CsCu<sub>2</sub>I<sub>3</sub> (Cmcm) was studied in HSE06, where its calculated direct gap E<sub>g</sub>^dir equals 3.24 eV.